Computed values

NaSrBi2 (P4/mmm), neutral Bi vacancy, Bi-rich by r2SCAN+rVV10 → E_form 1.34 eV
Bi2W2O9 (Pbcn), neutral W-site vacancy, in the tungsten-rich limit by r2SCAN → E_form 13.29 eV
ordered MgTe0.75Se0.25 (Pmn2_1), neutral Mg-site vacancy, in the magnesium-rich limit by r2SCAN+rVV10 → E_form 4.44 eV
AgScSe2 (P-3m1), neutral Ag-site vacancy, in the silver-rich limit by r2SCAN+rVV10 → E_form 0.25 eV
CsNd2Ag3Te5 (Cmcm), neutral Te vacancy, Te-rich by r2SCAN+rVV10 → E_form 2.52 eV
Ga2AlAsSe3 (Cm), neutral Al-site vacancy, in the aluminum-rich limit by r2SCAN → E_form 3.29 eV
TaRuSi (Ima2), neutral Ta-site vacancy, in the tantalum-rich limit by r2SCAN → E_form 1.25 eV
Ba3P6O6N8 (P-3), neutral Ba-site vacancy, in the barium-rich limit by r2SCAN → E_form 9.14 eV
Cu2ZnSiTeS3 (Cm), neutral Te vacancy, Te-rich by HSE06 → E_form 2.21 eV
CaY2Ge4O12 (Cmme), neutral O-site vacancy, in the oxygen-rich limit by HSE06 → E_form 3.57 eV
LaCuOSe (P4/nmm), neutral La-site vacancy, in the lanthanum-rich limit by r2SCAN → E_form 8.41 eV
RbEr2Cu3Se5 (Cmcm), neutral Cu vacancy, Cu-rich by r2SCAN → E_form 0.10 eV